First-principles data

Q: What does ωB97M(2) with measured sublimation enthalpies give for deposition of solid W from gaseous W(CO)6 and NH3 by W(CO)6 + 6 NH3 → W + 6 HCN + 6 H2O, with all other species gaseous (remark: the same calculation in ωB97M-V missed its lab check)?
A: The reaction enthalpy at 298 K is 6.58 eV.

Q: What does ωB97M(2) with measured sublimation enthalpies give for the reaction Pt(acac)2(g) + Si2H6(g) → Pt(s) + 2 SiH3OC(CH3)(CHC(CH3)(O))(g) (acac: acetylacetonate) (remark: the same calculation in ωB97M-V missed its lab check)?
A: The reaction enthalpy at 298 K is -2.29 eV.

Task: estimate the ωB97M(2) with measured sublimation enthalpies and rev-vdW-DF2's formation energy of the solid result for the reaction Ni(iPr-amd)2(g) + 4 SiH2Cl2(g) → NiSi2(s) + 2 SiCl2(g) + 6 C2H4(g) + 4 HCN(g) + 5 H2(g) + 4 HCl(g) (iPr-amd: N,N'-diisopropylacetamidinate) (remark: the same calculation in ωB97M-V missed its lab check).
Answer: reaction enthalpy at 298 K 15.00 eV

Task: estimate the ωB97M-V with measured sublimation enthalpies result for the reaction Ru(hfac)2(CO)2(g) + 18 H2O(g) → Ru(s) + 12 CO2(g) + 13 H2(g) + 12 HF(g) (hfac: hexafluoroacetylacetonate) (remark: this method missed its lab check).
Answer: reaction enthalpy at 298 K -0.08 eV

Q: What does ωB97M-V with measured sublimation enthalpies and rev-vdW-DF2's formation energy of the solid give for the reaction 31 Ni(acac)2(g) + 12 SiHCl3(g) + 43 H2(g) → Ni31Si12(s) + 62 CH2CCHCCH(g) + 36 HCl(g) + 124 H2O(g) (acac: acetylacetonate) (remark: this method missed its lab check)?
A: The reaction enthalpy at 298 K is 214.89 eV.

Task: estimate the ωB97M(2) with measured sublimation enthalpies result for the reaction MoO2Cl2(g) + 5/3 BH3(g) → Mo(s) + 2/3 BCl3(g) + BH2OH(g) + H2O(g) (remark: the same calculation in ωB97M-V missed its lab check).
Answer: reaction enthalpy at 298 K -3.11 eV

Task: estimate the ωB97M(2) with measured sublimation enthalpies and rev-vdW-DF2's formation energy of the solid result for the reaction TiBr4(g) + 8 SiH2I2(g) → TiSi2(s) + 4 SiI4(g) + 2 SiBr2(g) + 8 H2(g) (remark: the same calculation in ωB97M-V missed its lab check).
Answer: reaction enthalpy at 298 K 2.32 eV

Task: estimate the ωB97M(2) with measured sublimation enthalpies and rev-vdW-DF2's formation energy of the solid result for the reaction Ti(N(CH3)2)3Cp(g) + [AlI3]2(g) + 3 H2(g) → TiAl(s) + AlCp(g) + 3/2 HN(CH3)2(g) + 3/2 CH3NCH2(g) + 6 HI(g) (remark: the same calculation in ωB97M-V missed its lab check).
Answer: reaction enthalpy at 298 K 10.38 eV

Task: estimate the ωB97M(2) with measured sublimation enthalpies result for the reaction Cu(hfac)(cod)(g) + AlH3(N(CH3)3)(g) → Cu(s) + AlH2(hfac)(g) + cod(g) + N(CH3)3(g) + 1/2 H2(g) (cod: 1,5-cyclooctadiene, hfac: hexafluoroacetylacetonate) (remark: the same calculation in ωB97M-V missed its lab check).
Answer: reaction enthalpy at 298 K -0.54 eV

Q: What does ωB97M(2) with measured sublimation enthalpies give for the reaction Ni(EtCp)2(g) + 5/2 (CH3)3CNH2(g) → Ni(s) + 43/4 C2H4(g) + 5/2 HCN(g) (remark: the same calculation in ωB97M-V missed its lab check)?
A: The reaction enthalpy at 298 K is 11.50 eV.

Task: estimate the ωB97M-V with measured sublimation enthalpies and rev-vdW-DF2's formation energy of the solid result for the reaction 2 NiCp(NO)(g) + 3 Al(CH3)3(g) → Ni2Al3(s) + 2 CpH(g) + HCN(g) + 2 CO(g) + 1/2 N2(g) + 6 CH4(g) (remark: this method missed its lab check).
Answer: reaction enthalpy at 298 K -9.39 eV

Task: estimate the CCSD(T) with measured sublimation enthalpies result for the reaction Rh(MeCp)(chd)(g) + 11/2 O3(g) → Rh(s) + C6H6(g) + 6 CO2(g) + 9/2 H2O(g) (chd: 1,3-cyclohexadiene).
Answer: reaction enthalpy at 298 K -45.37 eV